DFT results

With HSE06 on r2SCAN geometries, we obtain for Si_C at the Si core of the basal 30° Shockley partial in SiC [P63mc, #186] (4H polytype, Burgers vector 1/3⟨1-100⟩, line along ⟨11-20⟩, glide plane (0001), core structure: glide set, with its core atoms paired along the line, one defect per 12.3 Å of line) (remark: not checked against measurements) an equilibrium charge state q at the dislocation core for E_F = E_VBM + E_g/2 of 0.00 e, a ground-state charge of the defect in bulk material away from the dislocation, E_F at the middle of the band gap of 0.00 e and a bulk defect level (+1/0) above E_v of 0.29 eV. With r2SCAN+rVV10, we obtain for the reaction O-Mo(NtBu)2(NMe2)* → O-Mo(NtBu)(NMe2)(NH)* + Me2C=CH2 (alkene elimination; following O-H* + Mo(NtBu)2(NMe2)2 → O-Mo(NtBu)2(NMe2)* + HNMe2; the grafted Mo is bonded to one O of the surface) on α-cristobalite SiO2(101) with single silanols (one OH per surface Si) at 4.9 per nm² (in-plane supercell area 1.63 nm²) (remark: not checked against measurements; a lower path may exist; the path ends above the lowest product, and the step's own rise may be far lower) an overall kinetic barrier for reaction and desorption (largest cumulative climb between any state and a later one) of 2.24 eV. With harmonic transition-state theory on optB88-vdW//rev-vdW-DF2, we obtain for the reaction H2* + F* → HF* + H* on Ir(211) precovered with 14.6 F per nm² (1.09 nm² cell) (remark: the same calculation in rev-vdW-DF2 missed its lab check on clean surfaces' barriers; an adsorbed state may be short-lived; the layer rearranges into a lower form than its reference; the layer has a lower arrangement that the search missed; the layer rearranges into a higher form than its reference, and a lower one may exist) a log10 of the reverse rate constant in s⁻¹ at 300 °C, per site at unit coverages of -2.1. With ωB97M-V/C-PCM//B3LYP-D4, we obtain for the aqueous YF2(H2O)-OY(OH)2(H2O) + HF + H3O⁺ reaction (Y–O cleavage, Y2O3 cluster model) (3 more waters included explicitly, 1 mol dm⁻³ etchant with its components already associated, metal first takes up the new ligand) (remark: this method missed its lab check; the change with temperature is unreliable; the metal has fewer neighbors than in many solids, so may react far more easily than its film; the metal may hold too few waters; ωB97M-V's barriers on metals are below measured ones; forms with a further bridge, which can be much lower, were left out) a log10 of the Eyring rate constant per bond (s⁻¹) at 80 °C and 1 M preassociated etchant of 7.0. Calculations on the recoil ejection of S from the surface of monoclinic HfO2(-111):S (3.1 S per nm² in place of O, initially bare) (topmost S, bonded to 2 Hf atoms of the slab, initial velocity along the outward normal, 1.31 nm² supercell, T = 0 K) with RPBE on r2SCAN geometries (remark: not checked against measurements) yield an unrelaxed binding energy of S (cost of removal as a neutral atom, all atoms fixed) of 6.50 eV. Calculations on a surface Co atom (bonded to H and 9 Co; level with the adsorbate-free surface's top heavy atom; one of 2 alike) beside the adsorbed product of the step H2O → OH* + H* (H2O dissociates at a bond to H) on bare Co(0001) (coverage 1.19 per nm²) with r2SCAN ΔSCF on r2SCAN+rVV10 geometries (remark: its calibration, in a metal, may not carry over; the product may have lower forms; about the mean of a spin-split line) yield a Co 2p3/2 binding energy (referenced to the Fermi level, calibrated to one measured line) of 778.34 eV. With PBEsol ΔSCF on r2SCAN+rVV10 geometries, we obtain for an F atom (bonded to C; one of 2 alike) of intact adsorbed CF2 on pristine Al(111) (surface concentration Γ = 0.91 nm⁻²) (remark: its lab check passed, but had no case like this; at best metastable, as a reacted form is lower) a F 1s binding energy (referenced to the Fermi level, calibrated to one measured line) of 685.75 eV. Calculations on Mg_Al at the RuAl(110)/α-quartz SiO2(0001) coincidence interface with O-terminated SiO2 (1 solute per 1.26 nm², 10:6 surface unit cell match, twist angle 0°, SiO2 strain 1.1% and -1%) with r2SCAN (remark: not checked against measurements; an idealized interface, with no sites tried inside the SiO2; the partner has distorted; may not be fully relaxed; the host has moments that may be an artifact; the interface was relaxed in a higher electronic state) yield a minimum segregation energy over all sites, relative to a substitutional site in bulk RuAl (negative if bound) of -2.30 eV. With rev-vdW-DF2//r2SCAN+rVV10, we obtain for the ligand transfer O* + SOBr2 → O-SOBr* + Br*, which hands Br to a top Mg atom (originally bonded to 5 O) on bare MgO(100) (1.41 nm² cell) (remark: not checked against measurements) an adsorption energy before reaction (negative if bound) of -1.45 eV. With ωB97M-V/SMD//B3LYP-D4, we obtain for the second intermediate in the aqueous cleavage of the Si-O bond of SiF3-OAl(OH)3⁻ (a cluster model of a silicate of Al) by water (helped by H3PO4) (3 further explicit waters, etchant at 1 mol/L, associative path; at this point: adduct) a bond order (Wiberg) of the Si–O linkage to the departing fragment of 0.58, an intrinsic atomic orbital partial charge on the central silicon atom of 2.02 e and an IAO charge on the leaving O of -0.90 e. With PBEsol, we obtain for the band of the antisymmetric Hf-N stretch of N bonded to two C and Hf (mixed with the rock of CH3 bonded to C; skeletal bend at N bonded to two C and Hf; one mode per cell) at the reacting site after the step Si-H* + Hf(NEt2)4 → Si-Hf(NEt2)3* + HNEt2 on H-terminated Si(100)-(2×1) (one H per dimer atom) (1.2 nm² per periodic cell) (remark: not checked against measurements; the product may have lower forms; rough, from few k-points) an IR band intensity per simulation cell (sum over both field directions parallel to the surface) of 18 km/mol. With PBEsol, we obtain for the band of the bend of GeH bonded to three Ge (2 modes per cell) beside the reacting site before the step GeH4(g) → GeH3* + H* (at two bonded surface atoms (bare Ge and bare Ge)) on (110)-oriented germanium with hydrogen surface termination outside the reaction site (1.4 nm² per periodic cell) (remark: not checked against measurements) an I_IR per cell (E ⊥ surface) of 1.2 km/mol. Calculations on (Mg, Hf)-codoped AlN in the rocksalt structure (25% and 25% of cation sites, respectively) (fully relaxed, single Al24Mg12Hf12N48 SQS) with r2SCAN (remark: the same calculation in r2SCAN+rVV10 missed its lab check) yield an energy relative to the wurtzite phase of 3.2 meV per formula unit. With LAK ΔSCF on r2SCAN geometries, we obtain for an O atom (bonded to 3 Al at 1.75 to 1.80 Å; 2.6 Å from the defect's centre; 4.3 Å into the amorphous Al2O3 from the electrode's outer plane) at interstitial F (2.0 Å into the amorphous Al2O3 from the electrode's outer plane) in a stack of amorphous Al2O3 layer between (001)-oriented TaN electrodes with an additional 4.8 oxygen atoms per square nanometre (remark: atoms' shifts narrowly missed their lab check; one small model of the interface; the stack has a lower, rebuilt form; the shift's zero is unsure by a few tenths of an eV) an O 1s core-level shift relative to the mean binding energy 3 to 5.5 Å from the metal in defect-free amorphous Al2O3 of 0.69 eV. Calculations on the aqueous cleavage of the Si-O bond of Si(OH)3-OH by H3PO4 (6 further explicit waters, etchant at 1 mol/L, associative path) with PBE0-D3(BJ)/SMD//B3LYP-D4 (remark: this method missed its lab check) yield an activation free energy at 25 °C (largest rise from the reactants or any earlier minimum) of 64.0 kJ mol⁻¹ and a log10 of the Eyring rate constant per bond (s⁻¹) at 25 °C and 1 M etchant of 1.6. With harmonic transition-state theory on optB88-vdW//rev-vdW-DF2, we obtain for the HCOOH* → HCO* + OH* elementary step on ruthenium (0001) with 2.5 acac ligands per square nanometre (1.59 nm² cell, acac: acetylacetonate) (remark: the same calculation in rev-vdW-DF2 missed its lab check on clean surfaces' barriers; an adsorbed state may be short-lived) a log10 of the reverse rate constant in s⁻¹ at 300 °C, per site at unit coverages of 3.8.